formula	space group	theory	result
AsBa2InSb	P21/m	r2SCAN+rVV10	5p-projected electron count per Ba site in the occupied bands 6.0; EF-referenced center of mass of the occupied Ba 5p partial DOS -13.65 eV; 5s-projected electron count per In site in the occupied bands 1.3; EF-referenced center of mass of the occupied In 5s partial DOS -5.41 eV; 5p-projected electron count per In site in the occupied bands 2.0; 5s-projected electron count per Sb site in the occupied bands 1.7
CeCl8CsSn2	P-1	r2SCAN+U	volume magnetization μ0M 0.028 T